Calculations on an O atom (bonded to 1 In, 1 Ga and 1 Zn; 3.46 Å from the defect) at interstitial H (charge -1; as a hydroxyl; nearest metals Zn at 2.5 Å, Ga at 2.6 Å, Zn at 2.6 Å, Ga at 2.8 Å and In at 2.8 Å) in amorphous InGaZnO4 (cooled at 270 K/ps) with DFT-r2SCAN (remark: not checked against measurements; a learned potential made the glass; it may ionize in a larger cell; metals trap two of the electrons, and in HSE06 such forms are almost never as stable as charge +1; without the cell's charged background, about 0.2 eV higher per unit of positive charge; with the core hole its sign may differ) yield a ΔE_B(O 1s, initial state) with respect to the pristine-film O average of -0.21 eV and a ΔE_B(O 1s, initial state) with respect to the same site in the defect-free cell of 0.04 eV. Calculations on an O atom (neighbours Ga at 1.87 Å (which has 4 O), In at 2.08 Å (5 O), In at 2.48 Å (6 O)) in amorphous phase of In-Ga-Zn-O with 1:3:2 cation stoichiometry (quenched, defect-free, sample ID 1) with DFT-r2SCAN (remark: not checked against measurements; a learned potential made the glass) yield a ΔE_B(O 1s, initial state) with respect to the pristine-film O average of -0.54 eV.